Simulation summary

At the r²SCAN on r²SCAN+rVV10 geometries level, a surface O atom (bonded to 3 Al; 3.7 Å below the adsorbate-free surface's top heavy atom) beside intact adsorbed AlEt3 on amorphous Al2O3 bearing 7.2 fluorine atoms per square nanometer (coverage 0.90 per nm²) (remark: one small patch, and a learned potential made the glass; the surface is metastable, as it has a lower form; partly dissociated, with a bond stretched by over 18%; a bond of the surface opens) shows a ground-state partial charge on O from Bader analysis of -1.66 e and a Bader charge on core-ionised O, counting the hole's positive charge of -0.95 e. According to r²SCAN, a silicon-for-hafnium substitution neighboring interstitial nitrogen (Si_{Hf}–N_{i}) in baddeleyite-type HfO2 (charge +1, atom: O with 1 N at 1.42 Å and 2 Hf at 2.11 to 2.26 Å, 1.4 Å from the defect) has a ground-state q_Bader(O) of -0.88 e and a shift in the QTAIM atomic charge of O from its value in the defect-free crystal of 0.41 e. According to r²SCAN on r²SCAN+rVV10 geometries, an O atom (in C2H4O; bonded to C, and to Si of the surface; accepting an H bond from O) of reacted MeCHO (inserted into a surface Si-O bond) on amorphous SiO2 with 4.1 OH groups/nm² (coverage 0.69 per nm²) (remark: one small patch, and a learned potential made the glass; the surface is metastable, as it has a lower form; other products may be lower) has a ground-state partial charge on O from Bader analysis of -1.38 e, a Bader charge on core-ionised O, counting the hole's positive charge of -0.79 e and a ΔN_Bader of the adsorbate (core-hole state minus ground state, overestimates charge transfer) of 0.27. At the r²SCAN level, a tin-for-gallium substitution neighboring a missing oxygen atom (Sn_{Ga}–v_{O}) in InGaZnO4 (P2/m) (Ga and Zn ordered in rows, charge +1, on the O site with 2 Ga at 1.88 to 2.15 Å and 2 Zn at 1.97 Å) shows an average Bader charge of 2 O atoms 3.2 Å from the defect center of -1.28 e, an average Bader charge of 2 O atoms 3.4 Å from the defect center of -1.30 e, an average Bader charge of 2 Ga atoms 3.5 Å from the defect center of 1.92 e and a net Bader charge of one oxygen atom located 4.5 Å from the centre of the defect of -1.30 e.